{"formula": "gaseous AuCl(C2H4)⁺", "case": "doublet, cation of: chloro(ethylene)gold", "xc": "ωB97X-D3(BJ)", "Au-Cl distance [Å]": 2.238, "Au-C distance (center to ligand) [Å]": 2.230, "C2H4-Au-Cl angle [degrees]": 180}